DFT results

When the initial uptake of Mo(CO)6 after the inhibitor acetylacetone (enol) (100 Pa; a full layer wherever it stays) on bare W(110) versus amorphous Si3N4 with 4.3 NH2 and 4.3 NH per nm² (precursor at 10 Pa) is calculated with transition-state theory on rev-vdW-DF2//r²SCAN+rVV10 (no better than guessing on published processes) (remark: this method missed its lab check on sticking probabilities; first steps on ideal surfaces, not a film's selectivity; one patch of a glass that a learned potential made; the slab has a lower form; this approach missed its lab check on selectivity; uptake on W(110) is rough), the log10 of the uptake selectivity for W(110) over Si3N4 (ratio of rates) at 150 °C is -14.4, the log10 of the uptake selectivity for W(110) over Si3N4 (ratio of rates) at 250 °C is -12.1 and the log10 of the uptake selectivity for W(110) over Si3N4 (ratio of rates) at 350 °C is -10.5.